Relaxed structures from a DFT study of interstitial Na at the 90° Shockley partial in Ge (Fd-3m)

They can include metastable forms and reference structures, such as a clean host or a free molecule. Learned potentials proposed many of the starting structures, and made any amorphous part.

The defect in the dipole's cell (Ge576Na, charge +1), relaxed in r2SCAN:
577
Lattice="19.6782 -19.7375 0.0104 21.9969 19.7375 -0.0297 0 0 16.0607" pbc="T T T"
Ge 20.515 -16.854 0.019
Ge 22.794 -16.015 0.015
Ge 15.741 -13.56 0.013
Ge 22.699 -13.558 0.01
Ge 18.059 -12.733 0.014
Ge 24.977 -12.693 0.007
Ge 11.009 -10.293 0.014
Ge 18.023 -10.266 0.01
Ge 24.948 -10.251 0.003
Ge 20.346 -9.448 0.008
Ge 20.373 -6.986 0.008
Ge 27.266 -6.996 -0.005
Ge 15.732 -6.158 0.002
Ge 22.698 -6.164 0.004
Ge 29.574 -6.198 0.018
Ge 8.612 -6.142 0.009
Ge 29.604 -3.753 0.029
Ge 15.832 -3.688 0.003
Ge 22.799 -3.703 0.005
Ge 3.833 -2.877 0.022
Ge 18.204 -2.878 0.002
Ge 25.13 -2.88 -0.003
Ge 18.516 -0.426 0.009
Ge 1.141 0.417 0.039
Ge 20.849 0.419 -0.01
Ge 35.535 2.821 0.009
Ge 7.675 2.918 -0.005
Ge 21.147 2.871 0.001
Ge 14.357 3.02 0.015
Ge 23.493 3.703 0
Ge 37.836 3.712 -0.001
Ge 16.659 3.766 0.002
Ge 30.649 6.1 0.012
Ge 16.72 6.202 0.005
Ge 23.606 6.164 -0.002
Ge 33.001 6.938 -0.011
Ge 19.025 7.007 -0.002
Ge 25.948 6.976 0
Ge 25.981 9.445 -0.003
Ge 12.159 9.456 -0.014
Ge 19.047 9.455 0.001
Ge 14.458 10.253 0.022
Ge 21.351 10.279 -0.007
Ge 28.314 10.262 0.008
Ge 21.318 12.736 -0.007
Ge 28.29 12.741 -0.005
Ge 16.72 13.503 -0.016
Ge 23.621 13.563 -0.011
Ge 23.528 16.023 -0.01
Ge 18.898 16.83 -0.014
Ge 3.503 -0.413 0.085
Ge 7.952 0.45 0.072
Ge 30.604 3.599 0.054
Ge 14.432 12.686 0.057
Ge 31.919 -3.006 0.159
Ge 13.924 0.643 0.274
Ge 32.489 -0.679 0.731
Ge 11.605 0.65 1.304
Ge 34.808 -0.639 1.739
Ge 11.044 3.002 1.84
Ge 12.198 -6.081 1.942
Ge 12.233 -3.576 1.874
Ge 24.331 0.407 1.939
Ge 8.718 7.066 1.937
Ge 17.054 -16.854 2.024
Ge 19.347 -16.012 2.025
Ge 19.239 -13.555 2.018
Ge 26.126 -13.526 1.999
Ge 14.508 -12.791 2.019
Ge 21.541 -12.73 2.015
Ge 14.503 -10.294 2.01
Ge 21.504 -10.273 2.011
Ge 28.377 -10.25 1.982
Ge 16.842 -9.461 2.019
Ge 30.69 -9.498 2.002
Ge 9.839 -9.435 2.024
Ge 23.807 -9.439 2.012
Ge 30.682 -7.08 2.01
Ge 16.875 -6.981 2.022
Ge 23.832 -6.988 2.011
Ge 9.845 -6.924 2.011
Ge 19.22 -6.169 2.017
Ge 26.143 -6.171 2.004
Ge 5.036 -3.687 2.035
Ge 19.324 -3.702 2.021
Ge 26.231 -3.718 2.006
Ge 35.225 -3.03 2.013
Ge 21.672 -2.875 2.01
Ge 28.544 -2.916 2.045
Ge 7.357 -2.826 2.043
Ge 14.677 -2.815 1.987
Ge 28.801 -0.455 1.963
Ge 21.96 -0.42 1.99
Ge 17.488 0.425 2.038
Ge 39.371 0.419 1.99
Ge 4.27 2.887 2.016
Ge 17.715 2.882 2.014
Ge 24.652 2.86 1.993
Ge 34.176 3.536 1.999
Ge 27.046 3.649 1.989
Ge 20.036 3.707 2.009
Ge 6.513 3.769 1.98
Ge 13.272 3.898 1.997
Ge 27.125 6.13 1.995
Ge 34.163 6.057 1.992
Ge 20.143 6.164 2.006
Ge 13.299 6.303 2.01
Ge 29.487 6.926 2.037
Ge 15.608 7.035 2.013
Ge 22.463 6.995 2.004
Ge 29.507 9.431 2.013
Ge 15.611 9.462 2.025
Ge 22.499 9.456 2.004
Ge 17.903 10.279 2.008
Ge 24.819 10.281 2.001
Ge 17.866 12.723 2.007
Ge 24.796 12.747 2.001
Ge 20.153 13.553 2.001
Ge 27.115 13.582 2.002
Ge 20.055 16.003 1.994
Ge 22.332 16.846 1.993
Ge 22.02 19.308 2.003
Ge 32.971 -6.291 2.105
Ge 15.175 -0.384 2.084
Ge 4.675 0.436 2.091
Ge 31.716 2.762 2.112
Ge 32.959 -3.869 2.169
Ge 7.088 -0.355 2.198
Ge 31.09 0.358 2.425
Ge 11.741 -0.356 3.607
Ge 35.767 0.354 3.837
Ge 11.131 -2.764 3.91
Ge 38.18 -0.441 3.939
Ge 27.657 0.381 3.938
Ge 9.89 3.854 3.861
Ge 9.874 6.277 3.921
Ge 20.519 -16.85 4.03
Ge 22.796 -16.008 4.031
Ge 15.732 -13.581 4.019
Ge 22.694 -13.558 4.023
Ge 18.052 -12.748 4.022
Ge 24.98 -12.728 4.016
Ge 11.007 -10.299 4.026
Ge 18.023 -10.281 4.021
Ge 24.94 -10.285 4.015
Ge 20.345 -9.459 4.019
Ge 27.232 -9.467 3.998
Ge 13.336 -9.426 4.008
Ge 20.376 -6.998 4.018
Ge 27.233 -7.041 4.009
Ge 13.351 -6.921 3.985
Ge 29.543 -6.311 4.013
Ge 22.695 -6.167 4.016
Ge 8.683 -6.054 4.03
Ge 15.713 -6.129 4.026
Ge 29.569 -3.906 4.027
Ge 36.339 -3.777 4.047
Ge 22.797 -3.71 4.012
Ge 15.786 -3.647 4.034
Ge 8.672 -3.533 4.023
Ge 3.801 -2.887 4.031
Ge 18.18 -2.863 4.029
Ge 25.119 -2.886 4.008
Ge 3.478 -0.423 4.037
Ge 25.343 -0.43 3.983
Ge 1.151 0.425 4.011
Ge 20.866 0.417 4.031
Ge 28.158 2.812 4.033
Ge 35.493 2.825 3.977
Ge 14.293 2.909 3.981
Ge 21.159 2.872 4.012
Ge 7.625 3.017 4.014
Ge 16.604 3.713 4.017
Ge 23.507 3.7 3.999
Ge 37.815 3.688 3.988
Ge 16.697 6.166 4.02
Ge 23.618 6.167 4.004
Ge 32.998 6.929 4.008
Ge 19.007 6.984 4.012
Ge 25.962 6.983 3.999
Ge 12.161 7.071 4.014
Ge 19.036 9.436 4.011
Ge 12.153 9.489 4.022
Ge 26.001 9.462 4.002
Ge 14.466 10.241 4.042
Ge 21.339 10.27 4.012
Ge 28.338 10.3 4.009
Ge 21.306 12.727 4.009
Ge 28.338 12.795 4.003
Ge 16.72 13.519 4.026
Ge 23.608 13.553 4.005
Ge 23.505 16.01 4
Ge 18.904 16.845 4
Ge 18.495 -0.409 4.085
Ge 14.034 0.447 4.063
Ge 30.603 3.579 4.139
Ge 30.644 6.085 4.077
Ge 14.451 12.662 4.079
Ge 31.797 -3.008 4.184
Ge 8.053 0.629 4.3
Ge 31.233 -0.656 4.726
Ge 10.361 0.641 5.342
Ge 28.91 -0.65 5.745
Ge 39.355 0.41 5.943
Ge 10.923 2.982 5.87
Ge 17.025 -16.864 6.029
Ge 19.327 -16.026 6.035
Ge 19.228 -13.566 6.033
Ge 26.125 -13.51 6.038
Ge 14.556 -12.737 6.025
Ge 21.532 -12.741 6.032
Ge 14.529 -10.259 6.013
Ge 21.493 -10.284 6.03
Ge 28.385 -10.26 6
Ge 23.797 -9.459 6.022
Ge 30.685 -9.464 6.037
Ge 9.837 -9.44 6.034
Ge 16.862 -9.445 6.025
Ge 16.89 -6.976 6.022
Ge 23.814 -7.011 6.024
Ge 30.679 -7.044 6.045
Ge 9.844 -6.935 6.033
Ge 19.232 -6.166 6.024
Ge 26.12 -6.208 6.017
Ge 12.192 -6.089 6.009
Ge 26.177 -3.772 6.02
Ge 5.018 -3.71 6.027
Ge 19.338 -3.705 6.023
Ge 12.221 -3.586 5.984
Ge 28.48 -3.028 6.006
Ge 21.684 -2.875 6.02
Ge 35.171 -2.924 6.029
Ge 7.319 -2.823 6.019
Ge 34.893 -0.456 5.955
Ge 21.974 -0.422 6.031
Ge 24.305 0.424 6.007
Ge 4.276 2.9 6.026
Ge 17.703 2.874 6.027
Ge 24.623 2.876 6.017
Ge 13.233 3.743 5.998
Ge 20.034 3.699 6.018
Ge 26.993 3.69 6.01
Ge 34.318 3.672 6.017
Ge 6.525 3.793 6.042
Ge 34.234 6.147 6.009
Ge 13.267 6.188 6.006
Ge 20.141 6.16 6.019
Ge 27.105 6.159 6.018
Ge 8.734 7.046 5.956
Ge 15.574 6.989 6.029
Ge 22.465 6.984 6.014
Ge 29.457 6.974 6.042
Ge 15.594 9.428 6.046
Ge 22.499 9.446 6.015
Ge 29.495 9.46 6.025
Ge 17.895 10.246 6.021
Ge 24.82 10.266 6.013
Ge 17.87 12.689 6.019
Ge 24.79 12.733 6.009
Ge 20.149 13.554 6.014
Ge 27.108 13.561 6.01
Ge 20.061 16.012 6.01
Ge 22.342 16.851 6.009
Ge 22.043 19.317 5.983
Ge 32.977 -6.27 6.09
Ge 32.954 -3.848 6.142
Ge 14.632 -2.813 6.067
Ge 6.807 -0.385 6.128
Ge 4.505 0.433 6.066
Ge 17.317 0.43 6.095
Ge 31.996 2.8 6.118
Ge 14.891 -0.345 6.203
Ge 32.615 0.389 6.432
Ge 10.23 -0.389 7.62
Ge 27.919 0.344 7.832
Ge 10.852 -2.801 7.916
Ge 36.045 0.385 7.922
Ge 9.891 3.842 7.911
Ge 20.516 -16.854 8.04
Ge 22.795 -16.015 8.042
Ge 15.742 -13.558 8.038
Ge 22.699 -13.558 8.038
Ge 18.06 -12.732 8.042
Ge 24.978 -12.692 8.036
Ge 11.009 -10.29 8.044
Ge 18.024 -10.265 8.039
Ge 24.949 -10.25 8.033
Ge 13.346 -9.451 8.022
Ge 20.346 -9.448 8.037
Ge 27.251 -9.434 8.008
Ge 13.377 -6.962 8
Ge 20.373 -6.986 8.037
Ge 27.268 -6.994 8.024
Ge 15.732 -6.157 8.032
Ge 22.697 -6.165 8.033
Ge 29.576 -6.195 8.047
Ge 8.612 -6.143 8.039
Ge 36.324 -3.796 8.012
Ge 8.529 -3.666 8.028
Ge 15.832 -3.688 8.032
Ge 22.797 -3.703 8.033
Ge 18.204 -2.878 8.031
Ge 25.128 -2.881 8.022
Ge 18.517 -0.426 8.038
Ge 25.498 -0.435 7.951
Ge 38.347 -0.44 7.985
Ge 20.849 0.419 8.017
Ge 28.184 2.812 7.976
Ge 35.537 2.824 8.019
Ge 7.675 2.918 8.025
Ge 21.147 2.871 8.03
Ge 14.357 3.02 8.046
Ge 30.586 3.613 8.004
Ge 23.494 3.703 8.027
Ge 37.838 3.714 8.02
Ge 16.66 3.765 8.033
Ge 30.644 6.111 8.033
Ge 16.721 6.201 8.036
Ge 23.606 6.164 8.028
Ge 9.866 6.263 7.965
Ge 32.999 6.941 8.011
Ge 12.165 7.036 8.008
Ge 19.025 7.007 8.029
Ge 25.947 6.976 8.028
Ge 25.981 9.445 8.027
Ge 12.159 9.456 8.016
Ge 19.047 9.454 8.032
Ge 21.351 10.279 8.022
Ge 28.314 10.262 8.038
Ge 21.318 12.736 8.019
Ge 28.29 12.74 8.025
Ge 16.72 13.506 8.017
Ge 23.621 13.563 8.018
Ge 23.528 16.023 8.016
Ge 18.897 16.831 8.016
Ge 29.61 -3.749 8.053
Ge 3.833 -2.877 8.05
Ge 3.503 -0.413 8.11
Ge 1.14 0.417 8.057
Ge 7.952 0.45 8.101
Ge 14.458 10.254 8.054
Ge 14.433 12.686 8.088
Ge 31.922 -2.986 8.184
Ge 13.924 0.643 8.305
Ge 32.477 -0.639 8.714
Ge 11.605 0.65 9.334
Ge 34.819 -0.627 9.765
Ge 12.233 -3.576 9.905
Ge 11.043 3.002 9.871
Ge 17.07 -16.85 10.037
Ge 19.36 -16.009 10.049
Ge 19.242 -13.552 10.046
Ge 26.126 -13.526 10.028
Ge 14.513 -12.788 10.044
Ge 21.544 -12.729 10.044
Ge 14.504 -10.291 10.039
Ge 21.504 -10.273 10.041
Ge 28.377 -10.249 10.012
Ge 16.844 -9.46 10.049
Ge 30.691 -9.496 10.032
Ge 23.807 -9.441 10.042
Ge 30.682 -7.078 10.039
Ge 23.829 -6.991 10.04
Ge 9.844 -6.924 10.042
Ge 19.22 -6.169 10.047
Ge 26.138 -6.178 10.033
Ge 12.198 -6.081 9.973
Ge 26.218 -3.727 10.034
Ge 35.222 -3.022 10.043
Ge 21.672 -2.875 10.039
Ge 14.678 -2.815 10.017
Ge 28.716 -0.479 9.981
Ge 21.957 -0.42 10.018
Ge 24.327 0.407 9.964
Ge 39.393 0.424 10.002
Ge 4.269 2.887 10.044
Ge 17.716 2.881 10.045
Ge 24.649 2.859 10.022
Ge 27.043 3.649 10.016
Ge 34.187 3.555 10.005
Ge 20.038 3.706 10.04
Ge 6.513 3.77 10.01
Ge 13.272 3.898 10.027
Ge 27.124 6.13 10.025
Ge 34.161 6.074 10.022
Ge 20.144 6.163 10.036
Ge 13.299 6.303 10.041
Ge 15.608 7.034 10.044
Ge 22.464 6.995 10.034
Ge 8.718 7.067 9.967
Ge 29.507 9.43 10.044
Ge 22.499 9.456 10.034
Ge 17.904 10.279 10.039
Ge 24.82 10.28 10.032
Ge 17.867 12.723 10.037
Ge 24.796 12.747 10.03
Ge 20.156 13.548 10.029
Ge 27.116 13.581 10.032
Ge 20.062 15.997 10.016
Ge 22.337 16.845 10.021
Ge 22.036 19.308 10.028
Ge 9.838 -9.434 10.054
Ge 16.875 -6.98 10.052
Ge 32.97 -6.283 10.134
Ge 5.036 -3.688 10.064
Ge 19.323 -3.702 10.05
Ge 28.531 -2.939 10.07
Ge 7.357 -2.826 10.073
Ge 15.176 -0.384 10.115
Ge 4.674 0.436 10.118
Ge 17.489 0.424 10.068
Ge 31.63 2.802 10.084
Ge 29.485 6.924 10.066
Ge 15.612 9.462 10.056
Ge 32.954 -3.858 10.192
Ge 7.087 -0.355 10.227
Ge 30.989 0.34 10.382
Ge 11.741 -0.356 11.637
Ge 11.131 -2.764 11.94
Ge 35.903 0.344 11.882
Na 33.243 1.231 11.861
Ge 9.888 3.854 11.892
Ge 24.981 -12.728 12.047
Ge 24.939 -10.285 12.045
Ge 20.349 -9.456 12.049
Ge 27.231 -9.469 12.028
Ge 13.336 -9.426 12.039
Ge 20.376 -6.995 12.049
Ge 27.229 -7.043 12.04
Ge 13.351 -6.921 12.016
Ge 29.54 -6.316 12.043
Ge 22.695 -6.167 12.047
Ge 22.794 -3.711 12.043
Ge 25.115 -2.889 12.039
Ge 38.275 -0.463 11.976
Ge 25.322 -0.431 12.016
Ge 1.157 0.426 12.042
Ge 27.63 0.385 11.976
Ge 14.293 2.908 12.011
Ge 21.16 2.871 12.044
Ge 35.581 2.869 11.999
Ge 7.623 3.017 12.044
Ge 16.605 3.712 12.048
Ge 23.508 3.7 12.032
Ge 37.887 3.719 12.018
Ge 23.619 6.167 12.035
Ge 9.874 6.277 11.951
Ge 32.996 6.93 12.043
Ge 19.007 6.983 12.042
Ge 25.963 6.982 12.031
Ge 12.161 7.072 12.045
Ge 19.037 9.435 12.041
Ge 26.001 9.462 12.033
Ge 21.34 10.268 12.042
Ge 28.339 10.297 12.042
Ge 21.308 12.725 12.039
Ge 28.338 12.794 12.035
Ge 23.61 13.552 12.036
Ge 23.507 16.009 12.03
Ge 18.918 16.819 12.031
Ge 20.522 -16.85 12.061
Ge 22.799 -16.008 12.062
Ge 15.742 -13.557 12.05
Ge 22.694 -13.558 12.053
Ge 18.064 -12.737 12.053
Ge 11.007 -10.297 12.058
Ge 18.027 -10.273 12.051
Ge 8.682 -6.054 12.061
Ge 15.714 -6.129 12.057
Ge 29.56 -3.912 12.058
Ge 36.339 -3.772 12.074
Ge 15.787 -3.647 12.065
Ge 8.671 -3.533 12.054
Ge 3.803 -2.887 12.062
Ge 18.181 -2.863 12.059
Ge 3.482 -0.423 12.068
Ge 18.496 -0.41 12.116
Ge 14.034 0.447 12.093
Ge 20.868 0.417 12.063
Ge 28.145 2.813 12.065
Ge 30.642 6.088 12.11
Ge 16.698 6.165 12.05
Ge 12.153 9.49 12.052
Ge 14.467 10.244 12.072
Ge 14.451 12.666 12.107
Ge 16.721 13.522 12.055
Ge 31.788 -3.013 12.211
Ge 30.59 3.58 12.181
Ge 8.051 0.629 12.331
Ge 31.164 -0.678 12.765
Ge 10.36 0.641 13.372
Ge 28.864 -0.656 13.789
Ge 10.922 2.982 13.9
Ge 14.528 -10.258 14.044
Ge 28.385 -10.259 14.031
Ge 26.117 -6.212 14.048
Ge 12.192 -6.089 14.04
Ge 12.22 -3.586 14.015
Ge 28.472 -3.039 14.041
Ge 7.319 -2.822 14.05
Ge 34.902 -0.455 13.992
Ge 24.306 0.423 14.048
Ge 39.38 0.415 13.997
Ge 13.232 3.743 14.028
Ge 20.034 3.698 14.049
Ge 34.233 6.147 14.042
Ge 13.267 6.188 14.036
Ge 20.141 6.16 14.049
Ge 8.734 7.046 13.986
Ge 22.465 6.984 14.045
Ge 22.499 9.446 14.046
Ge 17.895 10.246 14.05
Ge 24.82 10.266 14.043
Ge 17.871 12.688 14.048
Ge 24.79 12.733 14.04
Ge 20.152 13.548 14.047
Ge 27.108 13.562 14.041
Ge 20.069 16.005 14.048
Ge 22.347 16.849 14.041
Ge 22.06 19.317 14.02
Ge 17.04 -16.861 14.076
Ge 19.339 -16.023 14.07
Ge 19.23 -13.563 14.066
Ge 26.125 -13.51 14.069
Ge 14.558 -12.737 14.061
Ge 21.534 -12.74 14.063
Ge 21.493 -10.284 14.061
Ge 23.797 -9.459 14.053
Ge 30.685 -9.464 14.068
Ge 9.836 -9.441 14.067
Ge 16.863 -9.444 14.056
Ge 16.89 -6.975 14.053
Ge 23.812 -7.013 14.056
Ge 30.678 -7.043 14.076
Ge 9.844 -6.935 14.064
Ge 32.977 -6.268 14.118
Ge 19.232 -6.166 14.055
Ge 26.169 -3.777 14.052
Ge 5.018 -3.71 14.059
Ge 19.338 -3.705 14.054
Ge 21.685 -2.875 14.053
Ge 35.173 -2.925 14.059
Ge 14.632 -2.814 14.098
Ge 21.974 -0.422 14.066
Ge 4.504 0.433 14.099
Ge 17.318 0.43 14.125
Ge 4.275 2.9 14.059
Ge 17.703 2.874 14.058
Ge 24.625 2.875 14.052
Ge 26.996 3.689 14.051
Ge 34.335 3.668 14.057
Ge 6.524 3.793 14.073
Ge 27.106 6.159 14.05
Ge 15.573 6.989 14.058
Ge 29.459 6.968 14.082
Ge 15.594 9.429 14.075
Ge 29.496 9.456 14.058
Ge 32.953 -3.845 14.17
Ge 6.806 -0.384 14.159
Ge 14.892 -0.346 14.233
Ge 31.987 2.808 14.198
Ge 32.571 0.351 14.524
Ge 10.229 -0.389 15.65
Ge 10.852 -2.801 15.946
Ge 27.929 0.346 15.893
Ge 9.891 3.842 15.941
Ge 27.25 -9.436 16.039
Ge 13.377 -6.963 16.031
Ge 36.326 -3.8 16.043
Ge 25.506 -0.435 15.991
Ge 38.344 -0.441 16.021
Ge 36.04 0.383 15.967
Ge 28.196 2.813 16.015
Ge 9.866 6.263 15.996
Ge 12.165 7.036 16.039
Ge 13.346 -9.451 16.055
Ge 8.529 -3.666 16.059
